Simulation summary

monoclinic InAl₃P₃As [Cm, No. 8], neutral indium vacancy defect (v_In), 48-atom cell by HSE06 (remark: doubtful: the moment doesn't fit the electron count, so bands are partly filled on this k-mesh) → calculated widest band gap in the vicinity of the Fermi level 1.012 eV, calculated E_gap (HOMO-LUMO) 0.000 eV, total magnetization of the cell 2 μ_B, largest on-site spin moment 0.457 μ_B
InAlSe₃, nanosheet by HISS → calculated widest band gap in the vicinity of the Fermi level 2.311 eV, calculated E_gap (HOMO-LUMO) 2.311 eV
rhombohedral Ag₂TlBiCl₆ [R3, No. 146], neutral silver vacancy defect (v_Ag) (site 1 of 2), 30-atom cell by optB88-vdW → calculated widest band gap in the vicinity of the Fermi level 2.596 eV, calculated E_gap (HOMO-LUMO) 0.000 eV
rhombohedral La₆MoO₁₂ [R3̄, No. 148], sulfur-on-oxygen substitution (S_O) (next to 1 Mo), 8.33% S by MGGAC → calculated widest band gap in the vicinity of the Fermi level 2.490 eV, calculated E_gap (HOMO-LUMO) 2.490 eV
orthorhombic Al₃P₂As [Cmc2₁, No. 36] by HSE06 → calculated widest band gap in the vicinity of the Fermi level 2.581 eV, calculated E_gap (HOMO-LUMO) 2.581 eV
monoclinic MgV₂O₆ [C2/m, No. 12] by HISS (remark: doubtful: this method may have relaxed the cell to another structure than the given one) → calculated widest band gap in the vicinity of the Fermi level 4.811 eV, calculated E_gap (HOMO-LUMO) 4.811 eV
trigonal CdZn₂Te₃ [P3m1, No. 156] by PBEsol → calculated widest band gap in the vicinity of the Fermi level 0.778 eV, calculated E_gap (HOMO-LUMO) 0.778 eV
Sb₆S₄Se₂Te₃, neutral antimony vacancy defect (v_Sb) (site 5 of 6) in a sheet, 30-atom cell by GAM → calculated widest band gap in the vicinity of the Fermi level 0.453 eV, calculated E_gap (HOMO-LUMO) 0.000 eV
MgZn3S3Te [Pm], Li substituting for Zn (site 3 of 3), 4.17% Li by r2SCAN → calculated widest band gap in the vicinity of the Fermi level 1.653 eV, calculated E_gap (HOMO-LUMO) 0.000 eV
MgCd2Zn3Te6 [Pm], neutral Te vacancy (site 4 of 6), 24-atom cell by DD-r2SCANH → calculated widest band gap in the vicinity of the Fermi level 2.069 eV, calculated E_gap (HOMO-LUMO) 2.069 eV
monoclinic Mg₃Cd₅Se₈ [Pm, No. 6], neutral selenium vacancy defect (v_Se) (site 4 of 6), 32-atom cell by HSE06 → calculated widest band gap in the vicinity of the Fermi level 2.549 eV, calculated E_gap (HOMO-LUMO) 2.549 eV
tetragonal Pb₈Se₃Te₅ [P4̄m2, No. 115] by SCAN → calculated widest band gap in the vicinity of the Fermi level 0.553 eV, calculated E_gap (HOMO-LUMO) 0.553 eV